Calculated properties

| crystal | symmetry | theory | magnetic moment [μB per atom] |
|---|---|---|---|
| hexagonal La5Pb3Br | P63/mcm, hexagonal | PBE | 0.17 |